TaNb3C4 (space group P-6m2), neutral Ta-on-Nb antisite (site 2 of 2), 32-atom cell by GGA-PBE => electronic density of states near the Fermi level (within about 0.4 eV) 0.403 states/eV per atom
MnP-type NiGe, (100) face, thickness t = 8.0 Å by GGA-PBEsol => electronic density of states near the Fermi level (within about 0.2 eV) 0.569 states/eV per atom
NbTiO₄ (space group No. 65), (010) face, thickness t = 10.0 Å by MACE-MPA-0 (machine-learned potential) => E_surf 0.54 J m-2
Sc2Ge2S5 (space group P-3m1) by rev-vdW-DF2 => CBM effective mass 0.38 m_0
CuLiBr₂ (space group No. 115), nanosheet, 2-layer by HSE => computed minimum direct band gap 3.851 eV
2H-MoTe2 (space group P63/mmc), sheet, 3 layers by r2SCAN+rVV10 => cleaving energy 0.38 J m-2
GaAlN₂ (space group No. 156), neutral interstitial hydrogen, 36-atom supercell by PBE+D3(BJ) (remark: doubtful) => total magnetic moment per cell 0.926 μ_B
Hf₂SSe₂Te (space group No. 156), neutral sulfur vacancy defect, 24-atom supercell by r2SCAN+D3(BJ) (remark: doubtful) => electronic density of states near the Fermi level (within about 0.4 eV) 0.316 states/eV per atom